First-principles data

| Compound | Symmetry | Functional | Volume per atom [A^3/atom] |
|---|---|---|---|
| Au1 Br2 K1 | #194 | AM05 | 46.8 |